With PBEsol+D3(BJ), we obtain for hcp Cd (space group P63/mmc) a near-Fermi-level density of states (DOS, window half-width ≈ 0.2 eV) of 0.201 states/eV per atom and an avg. Fermi velocity v_F of 14.14 10⁵ m/s. Calculations on Sr2HfRuO6 (space group I4/m) (-2.4% uniaxial strain along [110]) with DFT-PBE yield a near-Fermi-level density of states (DOS, window half-width ≈ 0.2 eV) of 0.277 states/eV per atom, a spin polarisation of the electronic states near the Fermi level of -98.76 %, a maximum site-projected spin moment of 1.398 μ_B, an elastic strain energy of 7.178 meV atom⁻¹ and an axial stress under uniaxial loading (tensile positive) of -7.074 GPa. With PW91, we obtain for TiGa3O6 (space group R3) a near-Fermi-level density of states (DOS, window half-width ≈ 0.2 eV) of 0.399 states/eV per atom, a spin polarisation of the electronic states near the Fermi level of 93.48 % and a maximum site-projected spin moment of 0.670 μ_B. With DFT-PBE, we obtain for MnNiAl2 (space group P4/mmm) a near-Fermi-level density of states (DOS, window half-width ≈ 0.2 eV) of 0.564 states/eV per atom, an avg. Fermi velocity v_F of 3.583 10⁵ m/s, a spin polarisation of the electronic states near the Fermi level of -34.35 % and a maximum site-projected spin moment of 1.347 μ_B. With WC, we obtain for HfTi2VSi4 (space group Pmmm) a near-Fermi-level density of states (DOS, window half-width ≈ 0.2 eV) of 0.606 states/eV per atom. With DFT (LDA), we obtain for TaTiCN (space group R3m, no. 160) a near-Fermi-level density of states (DOS, window half-width ≈ 0.2 eV) of 0.322 states/eV per atom and an avg. Fermi velocity v_F of 6.923 10⁵ m/s. Calculations on InGa3N3Sb (space group Pmm2, no. 25) with DFT-PBE yield a near-Fermi-level density of states (DOS, window half-width ≈ 0.2 eV) of 0.136 states/eV per atom. Calculations on SrNbO3 (space group Pm-3m) (on the lattice of SrTiO3) with DFT-r2SCAN yield a near-Fermi-level density of states (DOS, window half-width ≈ 0.2 eV) of 0.208 states/eV per atom. Calculations on Ba2RuTaO6 (space group P4/mmm, no. 123) with DFT-PBE yield a near-Fermi-level density of states (DOS, window half-width ≈ 0.2 eV) of 0.290 states/eV per atom, a spin polarisation of the electronic states near the Fermi level of -37.65 % and a maximum site-projected spin moment of 0.766 μ_B. With rev-vdW-DF2, we obtain for CoAgTe4 (space group P2/m, no. 10) (+1.5% biaxial strain in the (001) plane) a near-Fermi-level density of states (DOS, window half-width ≈ 0.2 eV) of 0.549 states/eV per atom, an elastic strain energy of 2.913 meV atom⁻¹ and a ⟨σ_∥⟩ (tension positive) of 1.262 GPa. With DFT-r2SCAN, we obtain for PdWS3Se (space group P3m1) (at 3 GPa) a near-Fermi-level density of states (DOS, window half-width ≈ 0.2 eV) of 0.241 states/eV per atom. With DFT-r2SCAN, we obtain for KScFe2O4 (space group P4/mmm, no. 123) a near-Fermi-level density of states (DOS, window half-width ≈ 0.2 eV) of 0.214 states/eV per atom, a spin polarisation of the electronic states near the Fermi level of -50.66 % and a maximum site-projected spin moment of 3.304 μ_B.